TlBa2IrNb2O9 (space group #166); r²SCAN; bulk modulus 112 GPa